crystal, space group, system, experiment, functional, remark, result
Au1 Cu1 Ge2 La1, I-4m2, -, -, DFT (PBEsol), -, electronic density of states near the Fermi level (within about 0.2 eV) 0.267 states/eV per atom; G_VRH 42.06 GPa; polycrystalline Young's modulus (Hill) 111.5 GPa; C11 174.2 GPa; C12 54.09 GPa; C13 82.74 GPa
Ga1 O4 V1, Cmcm, -, -, DFT (PBEsol), -, formation energy from the elements -2.19 eV atom⁻¹
N1 Ti2, Pmmn, -, -, DFT (PBEsol), -, isotropic aggregate VP 7.423 km s⁻¹; polycrystalline transverse sound velocity 3.783 km s⁻¹; Debye temperature from elastic constants 548.3 K
Bi1 Nb1 O6 Pb2, R3, fixed Sn2BiNbO6 cell, -, N12-SX, -, computed minimum direct band gap 3.641 eV
Cu1 Hf1 Ru1 Si2, I-4m2, -, -, DFT (r2SCAN), -, volume per atom 14.5 Å³ per atom
Ge1 P1 Ru2 Sr1, I4mm, -, -, SCAN, -, electronic density of states near the Fermi level (within about 0.2 eV) 0.441 states/eV per atom
Au1 Pt1 Rh1 Sc1, Pmmm, -, -, PET-MAD-S 1.6 (machine-learned potential), -, lowest zone-center optical phonon frequency (negative if imaginary) 106.9 1/cm
hexagonal diamond Si, -, ε_biax = -2% in the (11-20) plane, "unstrained Si (phase not stated): smallest direct gap 3.4 eV (4.2 K, at the Γ point)", QSGW, -, computed minimum direct band gap 1.560 eV
In1 N2 Sc1, P-4m2, "+1.5% strain along [001], no Poisson relaxation", -, hybrid DFT (HSE06), -, computed energy gap 2.22 eV
Fe1 Mn1 Si8, Cmmm, -, -, HSE12, -, computed energy gap 0.00 eV
Br4 Cs1 Rb1, C2/m, -, -, PET-OMat-S+D3(BJ) (machine-learned potential), -, G_VRH 2.79 GPa; polycrystalline Young's modulus (Hill) 7.71 GPa; highest Γ-point phonon frequency of the simulation cell 213.0 1/cm; enthalpy of mixing ΔH_mix from the C2/m end members CsBr2 and RbBr2 2.855 meV/atom; VRH Poisson's ratio 0.380; isotropic aggregate VP 2.060 km s⁻¹
Fr1 In1 O2, I-42d, -, -, DFT (PBEsol), -, formation energy from the elements -1.46 eV atom⁻¹
Pt1 S2 Te2 Ti1, P3m1, fixed SnPtS2Te2 cell, -, hybrid DFT (HSE06), -, electronic density of states near the Fermi level (within about 0.2 eV) 0.355 states/eV per atom
Cd2 Mg1 Te6 Zn3, Cm, -, -, DFT (PBEsol), -, reciprocal of the direction-averaged inverse hole effective mass 0.206 m₀; G_VRH 17.29 GPa; polycrystalline Young's modulus (Hill) 45.83 GPa; VRH Poisson's ratio 0.325; isotropic aggregate VP 3.504 km s⁻¹
Nb1 Si1 Ti1, I4/mmm, -, -, DFT (r2SCAN), without LO-TO splitting, maximum zone-center phonon frequency (no LO-TO splitting) 401 1/cm
BaCdOSe, P63mc, -, -, DFT (r2SCAN), -, formation energy from the elements -1.89 eV atom⁻¹
Cs2RbPF6, Fm-3m, on the lattice of Cs2RbAsF6, -, DFT (r2SCAN), -, mean NN distance 2.340 Å; avg. NN distance at the P site (6 neighbors) 1.996 Å
GdRbO2, R-3m, -, -, DFT (r2SCAN), -, lowest zone-center optical phonon frequency (negative if imaginary) -78.19 1/cm
Al3 As1 P1 Sb1, Cm, sheared by +4.5% between the [010] and [001] axes, -, TPSSh, -, computed minimum direct band gap 1.422 eV
CaGeN, P4/nmm, -, -, SOGGA, -, electronic density of states near the Fermi level (within about 0.2 eV) 0.175 states/eV per atom; Drude plasma energy ħω_p averaged over directions 5.478 eV; basal-plane Drude plasma energy ħω_p 6.577 eV; intraband plasma energy for polarisation parallel to the c axis 1.866 eV; mean ρ0 × λ over crystal directions 17.89 10⁻¹⁶ Ω m²; (ρλ)_ab 12.65 10⁻¹⁶ Ω m²
Al2 As1 Ga3 Sb4, R3m, under uniaxial strain of -1.6% in the [0001] direction, -, DFT (PBEsol), -, lowest zone-center optical phonon frequency (negative if imaginary) 32.27 1/cm
C1 Hg1 Ni1 Rh2, P4/mmm, -, -, hybrid DFT (HSE06), -, lowest zone-center optical phonon frequency (negative if imaginary) 100.8 1/cm
Hg5S3Se2, R3m, -, -, PET-MAD-S 1.6 (machine-learned potential), -, C44 10.94 GPa; VRH Poisson's ratio 0.379; isotropic aggregate VP 2.994 km s⁻¹; polycrystalline transverse sound velocity 1.320 km s⁻¹; Debye temperature from elastic constants 146.9 K
Al3 In1 P4, Pmm2, -, -, HISS, without LO-TO splitting, maximum zone-center phonon frequency (no LO-TO splitting) 459 1/cm